## monoclinic C$_{4}$H$_{8}$CuN$_{2}$O$_{4}$ in #14, at 6 GPa
r2SCAN+D3(BJ) results
remark: doubtful
electron band mass: 3.06 m_0